Formula & Space group & System & Theory & Remark & Result \\
\hline
Al vacancy near the interface of Si3N4 deposited on the polar faces of Al0.25Ga0.75N & - & 3.9 Å into the Al0.25Ga0.75N from interface 2, the N face, (000-1), of Al0.25Ga0.75N against Si3N4, at a site bonded to 4 N, Fermi level at the VBM of Al0.25Ga0.75N, against fcc Al & HISS & one site in one model; a hybrid's energy for a metal is a doubtful reference; not checked against measurements & ΔHf (q = +1) 8.17 eV; ΔHf (q = 0) 9.59 eV; ΔHf (q = -1) 11.61 eV \\
monoclinic (P21/c) Hf0.5Zr0.5O2 with Ba on 6.25% of the cation sites and compensating vacancies on 3.12% of the O sites & - & clamped to the polar phase's (111) plane at +2% biaxial strain, in its own lowest orientation, one quasi-random Hf15Zr15Ba2O62 cell & HSE06 on r2SCAN+rVV10 geometries & not checked against measurements; the polar phase is strongly distorted & energy relative to the polar o-phase (Pca2_1) film -0.9 meV per formula unit \\
Ge & Fd-3m, No. 227 & F interstitial at the perfect screw (0°) dislocation, Burgers vector 1/2⟨110⟩, line along ⟨110⟩, core structure: glide set, reconstructed with a double period, one defect per 16.1 Å of line & r²SCAN & - & nearest-neighbor distance of F at the dislocation core, charge state +1 2.01 Å; Löwdin atomic charge of F at the dislocation core (defect charge state +1) -0.46 e; distance from the dislocation core center to the most stable site, q = +1 0.4 Å; percentage excess in Voronoi volume, in the pristine core, at its preferred site in charge state +1 3.5 % \\
an extra Cl atom in amorphous TiSi & - & in one cell, at the highest saddle of the easiest endless path, with nearby atoms Ti 2.18, Ti 2.24, Ti 2.35 Å away, without zero-point energy & r²SCAN & not checked against measurements; a site's energy may be too low, if the glass itself settled; a most stable site has a host atom moved to another place, and a lower one may have been missed; one hop may have a higher saddle; for H in metallic glasses such barriers are mostly above the measured ones; a learned potential made the glass & Ea for diffusion 3.08 eV \\
HCOOH adsorbed on Mo(110) precovered with 2.9 (CH3)3CN per nm² & - & 1.75 nm² cell & rev-vdW-DF2 & - & net Bader charge of the adsorbate -1.05 e; work function shift upon adsorption -0.10 eV; ω_max of the adsorbate (harmonic) 3464 cm^-1 \\
gas-phase dissociation Co(acac)(C2H4) → Co(C2H4) + acac & - & acac: acetylacetonato & ωB97M-V//ωB97X-D3(BJ) & not checked against measurements; a ground state's spin is unsure; spin-contaminated & BDE(0 K) 4.68 eV \\
protolysis of Nb(N(CH3)2)5 by N2H4 in the gas phase, giving Nb(N(CH3)2)4(NH2NH) and HN(CH3)2 & - & - & ωB97X-D3(BJ) & - & molar activation entropy from infinitely separated reactants along the singlet reaction path at 1 bar and 298 K -199.2 J/(mol K); zero-point energy of the singlet transition state relative to the separated reactants 1.0 kJ/mol \\
chlorine transfer to the surface (SiHCl3* → SiHCl2* + Cl*) on Si-terminated CoSi2(111) with an initial Si adatom density of 16.1 nm⁻² & - & cell cross-section 1.12 nm^2 & harmonic transition-state theory on RPBE//rev-vdW-DF2 & the reactant is unbound in this method, so this means little & log10(kf/s⁻¹) at 200 °C 1.3; log10(kf/s⁻¹) at 300 °C 3.3; log10(kf/s⁻¹) at 400 °C 4.6 \\
CoSi & P213 & added P atom, having taken the site of one Si, which it pushed off & PBEsol + defect scattering theory & not checked against measurements; only the initial slope, as a whole at.% may add far less; may not be converged with the cell's size; less reliable, as a host atom has left its site & residual resistivity per atomic percent in the dilute limit 2410 μΩ cm per at.% \\
vacancy-compensated Si-doped AlN in the layered hexagonal phase, kept flat, with 6.25% Si and 2.08% vacancies per cation site & - & film constrained in plane to the (0001) net of the wurtzite phase, equibiaxial strain -1%, alloy modeled by one Al44Si3N48 SQS & DFT-LDA & not checked against measurements & relative energy with respect to the wurtzite film 452.5 meV per formula unit \\
pristine InAs(110) & - & etch step *In + *AsH2 + HF(g) → *In-F + AsH3(g) (HF turning AsH2 into AsH3; once the site has reacted with 2 HF), supercell cross-section 1.57 nm² & r2SCAN+rVV10 & not checked against measurements; a higher saddle may lie on the way; the saddle covers only a later part of the step; the saddle covers only part of the step & reverse barrier from the adsorbed products 0.03 eV \\
HfN & Fm-3m, No. 225 & yttrium diffusion by exchange with a vacancy, Hf-site substitutional–vacancy pair, vacancy also on the Hf site & RPBE on r2SCAN geometries & not checked against measurements; activation energies built on it missed their lab check & migration energy for three-dimensional diffusion 4.35 eV; highest saddle-point energy for solute jumps, relative to the most stable solute–vacancy pair 4.04 eV \\
non-crystalline HfO2 layer over a non-crystalline In3GaZn2O8 underlayer & - & added O atom (bonded to 3 Hf at 2.13 to 2.23 Å; 2.8 Å into the amorphous HfO2 from the interface) at interstitial O (charge 0; 2.8 Å into the amorphous HfO2 from the interface) in a stack & HSE & one small model of the interface; includes a wider rearrangement of the stack; atoms move off their sites & ground-state O partial charge from intrinsic atomic orbitals -0.83 e \\
holmium-doped Hf0.5Zr0.5O2 in the polar Pca2_1 phase, Ho on 18.8% of cation sites with compensating V_O on 4.69% of O sites & - & 0 GPa, Hf13Zr13Ho6O61 quasirandom supercell, single configuration, single domain, 1-axis on the long axis, 3-axis on the polarization vector as defined from cubic fluorite & r²SCAN & not checked against measurements; the polar phase is strongly distorted; a more distorted form of the stress-free polar phase is lower & stiffness matrix element C11 311 GPa; stiffness matrix element C22 379 GPa; stiffness matrix element C33 367 GPa; stiffness matrix element C23 129 GPa; stiffness matrix element C13 96 GPa; stiffness matrix element C12 129 GPa \\
a single Pb adatom on monolayer MoTe2 & - & - & transition-state theory on HSE06//r2SCAN+rVV10 & the same calculation in r2SCAN+rVV10 missed its lab check on barriers; the prefactor is assumed, and may be tenfold off & hopping rate per path in the easiest direction at 25 °C 1.7e+11 s⁻¹ \\
HfO2/GaN(0001) & - & Ga atom (bonded to 4 N at 1.93 to 2.01 Å; 2.0 Å from the defect's centre; 1.5 Å into the GaN from the interface at the N face (000-1) of GaN) at an N dangling bond (backed by three Ga) (charge +1; 0.9 Å into the GaN from the interface at the N face (000-1) of GaN) in a stack & HSE & one small model of the interface; the defect has rebonded away from its first site & ground-state Ga partial charge from intrinsic atomic orbitals 0.83 e \\